trigonal Ti6N2O(10-10) slab (P-31m), film thickness 13.4 Å | HISS | mean density of states in a window of roughly ±0.2 eV centred on E_F 0.334 states/eV per atom
Sr3Au2Sn2Pb2 (Cm) | rVV10 | calculated energy gap 0.00 eV